DFT results

formula	functional	shortest bond from adsorbate Rh to surface Si [Å]	shortest bond from adsorbate Rh to surface Rh [Å]	shortest bond from adsorbate C to surface Si [Å]	shortest bond from adsorbate C to surface Rh [Å]	longest Rh-C bond length within the adsorbate [Å]	longest C-C bond length within the adsorbate [Å]
Rh(CH2CHCH2)(CO)2 adsorbed on Si-terminated MnP-type RhSi(011) (axes b < a < c)	rev-vdW-DF2	2.42	2.72	1.93	2.05	2.32	1.50